First-principles data

derived from the RPA on formation and cohesion (on r2SCAN's orbitals) gives ordered CdTe0.2S0.8 [I-4m2] a heat released on formation per unit weight in the random phase approximation of 0.828 kJ/g.